[transition-state theory on optB88-vdW//r2SCAN+rVV10] clean Cu(111), reaction Ru(PhEt)(Et-chd) → Ru(PhEt)* + Et-chd* (Ru(PhEt)(Et-chd) = (1-ethyl-1,4-cyclohexadiene)(ethylbenzene)ruthenium) at a full inhibitor layer of pyridine (bound by pyridine → C5H4N* + ½ H2; 4.7 per nm²), 1.48 nm² supercell, gas pressure 10 Pa (remark: not checked against measurements; a surface atom is drawn up, over an unknown barrier; from a constrained structure, not a true saddle; its electronic state is in doubt; the final products' energy is unknown; with estimated vibrations): log10 of the net rate per site in s⁻¹ at 150 °C, ignoring competing reactions = -33.1, log10 of the net rate per site in s⁻¹ at 250 °C, ignoring competing reactions = -26.7, log10 of the net rate per site in s⁻¹ at 350 °C, ignoring competing reactions = -22.3